DFT results

Q: What does DFT (r2SCAN) give for Ti3Co2Ir3 (P-62m) (-1.2% strain applied along the [0001] axis)?
A: The density of states within about 0.2 eV of the Fermi level is 0.870 states/eV per atom, the energy relative to the unstrained cell is 1.999 meV/atom and the uniaxial stress, positive in tension is -3.454 GPa.

Task: estimate the DFT (LDA) result for Y2LuGaO (P4/mmm) (at a pressure of 15 GPa).
Answer: density of states within about 0.2 eV of the Fermi level 0.440 states/eV per atom

Q: What does BLYP give for Zr3Mn2Pd (P4/mmm)?
A: The density of states within about 0.2 eV of the Fermi level is 0.585 states/eV per atom.

Task: estimate the revTPSS result for V4TiC4 (I4/m).
Answer: density of states within about 0.2 eV of the Fermi level 0.569 states/eV per atom

Task: estimate the DFT (r2SCAN) result for Pt4Au (R-3m).
Answer: density of states within about 0.2 eV of the Fermi level 1.377 states/eV per atom

Task: estimate the r2SCAN+SOC result for Ca4Pd4ZnAg (C2/m).
Answer: density of states within about 0.2 eV of the Fermi level 0.368 states/eV per atom

Task: estimate the SCAN result for Ru3Pt2Ni (P4/mmm) (+1.5% biaxial strain in the (100) plane).
Answer: density of states within about 0.2 eV of the Fermi level 1.180 states/eV per atom

Q: What does DFT (PBEsol) give for Pd6Ge2S (P-62m)?
A: The density of states within about 0.2 eV of the Fermi level is 0.332 states/eV per atom.

Task: estimate the r2SCAN+D4 result for SrMgAg5 (I-4m2) (remark: doubtful).
Answer: density of states within about 0.2 eV of the Fermi level 0.390 states/eV per atom

Q: What does r2SCAN+rVV10 give for Au2CrO2 (P-3m1) ((0001) biaxial strain, ε = +0.5%) (remark: doubtful)?
A: The density of states within about 0.2 eV of the Fermi level is 0.359 states/eV per atom.

Q: What does MS-PBEl give for TiCu3 (Fm-3m)?
A: The density of states within about 0.2 eV of the Fermi level is 0.699 states/eV per atom and the mean Fermi velocity is 3.559 10⁵ m/s.

Q: What does r2SCAN-L give for MnP-type PdSi (Pnma) (-2.4% biaxial strain in the (100) plane)?
A: The density of states within about 0.2 eV of the Fermi level is 0.281 states/eV per atom and the mean in-plane stress, positive in tension is -5.115 GPa.

Q: What does hybrid DFT (HSE06) give for Mg5Li (P-62m)?
A: The density of states within about 0.2 eV of the Fermi level is 0.309 states/eV per atom.

Q: What does DFT (r2SCAN) give for VIr2Rh (P4/mmm) ((110) biaxial strain, ε = +2%)?
A: The density of states within about 0.2 eV of the Fermi level is 0.511 states/eV per atom, the mean Fermi velocity is 5.060 10⁵ m/s, the energy relative to the unstrained cell is 23.24 meV/atom and the mean in-plane stress, positive in tension is 13.04 GPa.

Q: What does optB86b-vdW give for La2Rh4NiPdB2 (I4/mmm) (+1.5% strain applied along the [001] axis)?
A: The density of states within about 0.2 eV of the Fermi level is 0.205 states/eV per atom.

Task: estimate the hybrid DFT (HSE06) result for Zr2InC (R3m) (keeping the Nb2InC lattice).
Answer: density of states within about 0.2 eV of the Fermi level 0.208 states/eV per atom and mean Fermi velocity 6.424 10⁵ m/s